Computed values

formula & symmetry & case & theory & result \\
\hline
GaAl$_5$N$_3$P$_3$ & P3m1 & - & r²SCAN & lattice constant a 3.476 Å; lattice constant c 17.11 Å; density 3.148 g/cm³; mean distance to the nearest neighbour 2.032 Å \\
ordered ZnS$_{0.6}$Se$_{0.2}$Te$_{0.2}$ & R3m & +1.5% (10-10) biaxial strain & r²SCAN & energy relative to the unstrained cell 3.776 meV/atom; mean in-plane stress, positive in tension 1.815 GPa \\